Computed values

Crystal, Space group, Functional, Calculated band gap [eV]
C2GeSi9, "P3m1, trigonal", DFT-PBEsol, 0.00
LuBrI2, "P2_1/m, monoclinic", rVV10, 2.33